Computed values

crystal  case  theory  remark  result
Si-O bond breaking by OH⁻(aq) in SiO₂ modeled as a SiF₃-OSi(OH)₃ cluster  associative pathway, 4 additional explicit waters, etchant concentration 1 mol/L  ωB97M-V/C-PCM//B3LYP-D4  this method missed its lab check; the change with temperature is unreliable  decadic logarithm of the Eyring–Polanyi rate per bond in s⁻¹ at 80 °C with etchant at 1 mol dm⁻³ 2.9
H₂O₂/HCl oxidation of the Si-H bond in the SiGe cluster model SiH(GeH₃)₂-H, in water  3 extra explicit H2O, preassociated etchant at 1 mol/L, concerted oxidation  r2SCAN-D4/SMD//B3LYP-D4  this method missed its lab check; the change with temperature is unreliable  log10 of the pseudo-first-order Eyring rate constant per bond in s⁻¹ at 80 °C and 1 mol/L preassociated etchant -1.3
Si–H bond-breaking reaction of silicon with HF in aqueous media (cluster model: Si(SiH₃)₃–H)  associative pathway, 2 additional explicit waters, etchant concentration 1 mol/L  ωB97M-V/C-PCM//B3LYP-D4  this method missed its lab check; the change with temperature is unreliable  decadic logarithm of the Eyring–Polanyi rate per bond in s⁻¹ at 80 °C with etchant at 1 mol dm⁻³ -10.4
cleavage of the Sn–O bond by H₃PO₄ in water for the Sn(OH)₃-OSn(OH)₃ cluster model of SnO₂  extra explicit waters: 4, etchant: 1 M, path: new group binds to the metal first  LC-ωPBE-D3(BJ)/SMD//B3LYP-D4  this method missed its lab check; the change with temperature is unreliable; rough, as its top isn't a saddle; the metal has fewer neighbors than in many solids, so may react far more easily than its film; the metal may hold too few waters; ωB97M-V's barriers on metals are below measured ones; forms with a further bridge, which can be much lower, were left out  decadic logarithm of the Eyring–Polanyi rate per bond in s⁻¹ at 80 °C with etchant at 1 mol dm⁻³ 6.8; decadic logarithm of the Eyring–Polanyi rate per bond in s⁻¹ at 160 °C with etchant at 1 mol dm⁻³ 8.1